When CsIF6 [R-3, No. 148] (biaxial ε_∥ = -2%, (10-10) plane) is calculated with hybrid DFT (HSE06), the calculated smallest direct gap is 5.269 eV.

When B3PAsSb [Cm, No. 8] (-1.6% [100] uniaxial strain) is calculated with DD-RSH-CAM, the calculated smallest direct gap is 1.641 eV.